First-principles data

| formula | theory | remark | ΔE_r (each adsorbed species calculated separately) [eV] |
|---|---|---|---|
| reaction Ni(CH2CHCH2)(Cp)* + H* → Ni(Cp)* + CH3CHCH2* on Si-terminated NiSi2(111) | rev-vdW-DF2 | this method puts whole depositions too far uphill | -1.42 |